{"compound": "(001)Si/SiO2 structure (model no. 3)", "system": "Si atom (bonded to 1 H at 1.48 Å and 3 Si at 2.32 to 2.33 Å; bonded to the added H; 2.1 Å into the Si from the interface) at a Si vacancy with added 2 H (charge -1; spin moment 1 μB; 3.4 Å into the Si from the interface) in a stack", "method": "PBEsol ΔSCF on HSE06 geometries", "remark": "atoms' shifts narrowly missed their lab check; one small model of the interface; the frozen core made Si's shifts 12% too large in test molecules", "initial-state part of the Si 2p shift (relative to the mean line inside the Si without the defect) [eV]": -0.79, "final-state (screening) part of the Si 2p shift (relative to the mean line inside the Si without the defect) [eV]": 0.29}